DFT results

According to PET-MAD-S 1.6+D3(BJ) (machine-learned potential), tetragonal Cs2GeCl5I (I4mm, tetragonal) has a heat of formation of -1.63 eV per atom.
At the r2SCAN level, orthorhombic WRuPtPd (Pmmm, orthorhombic) shows a heat of formation of -0.03 eV per atom.